Simulation summary

Formula & Space group & Theory & Remark & Net magnetic moment [μB/atom] \\
\hline
AuAsTe & C2/c & r2SCAN+rVV10 & - & 0.0 \\
CaCu$_{2}$O$_{4}$ & I4$_{1}$/a, tetragonal & r2SCANh & - & 0.0 \\
IOF$_{5}$ & I4, tetragonal & HSE06+D3 & - & 0.0 \\
Ba2Ge4Te3Se7 & Ima2 & r2SCAN+rVV10 & - & 0.0 \\
LuCuO$_{2}$ & P4$_{2}$/mmc, tetragonal & DFT-r2SCAN & - & 0.0 \\
Sn(NH$_{3}$)ICl & P1, triclinic & rev-vdW-DF2 & - & 0.0 \\
WBO$_{3}$ & C2/c, monoclinic & r2SCAN+U & - & 0.0 \\
AgScS$_{2}$ & R3m, rhombohedral & r2SCAN+rVV10 & - & 0.0 \\
NaTl$_{2}$Cl$_{3}$ & Cmmm, orthorhombic & DFT-r2SCAN & - & 0.0 \\
Ta$_{2}$Nb$_{4}$InSb & Pmmm, orthorhombic & DFT-r2SCAN & - & 0.0 \\
MgGa2SnAs4 & I-42m & r2SCAN+rVV10 & - & 0.0 \\
MgZr$_{2}$H$_{6}$ & P-3m1, trigonal & DFT-r2SCAN & - & 0.0 \\
Al$_{9}$Sb$_{7}$Te$_{3}$ & Cm, monoclinic & r2SCAN+rVV10 & - & 0.0 \\
1T-silicon ditelluride & P-3m1, trigonal & r2SCAN+rVV10 & - & 0.0 \\
Ni$_{10}$Ge$_{2}$SbO$_{16}$ & R-3m, rhombohedral & DFT-r2SCAN & - & 0.3 \\
Ca$_{3}$NdTbTe$_{2}$Se$_{3}$ & R3m, rhombohedral & r2SCAN+rVV10 & 4f moments left out & 0.0 \\
SiBC2 & P-4m2 & DFT-r2SCAN & - & 0.0 \\
ScHfAu$_{2}$ & Fm-3m, cubic & revTPSS & - & 0.0 \\
thallium hexafluorophosphate (TlPF$_{6}$) & R-3m, rhombohedral & r2SCAN+rVV10 & - & 0.0 \\
Li2Cu5S5 & R3m & DFT-r2SCAN & - & 0.0 \\
Nb$_{2}$Ge & Pnma, orthorhombic & DFT-r2SCAN & - & 0.0 \\
LiCu$_{2}$Si$_{3}$P$_{3}$S$_{3}$ & P3$_{1}$, trigonal & r2SCAN+rVV10 & - & 0.0 \\
MgRu$_{2}$O$_{8}$ & P1, triclinic & r2SCAN+rVV10 & the magnetic order is undecided & 0.2 \\
(NF3)(CF4) & Pc & r2SCAN+rVV10 & - & 0.0 \\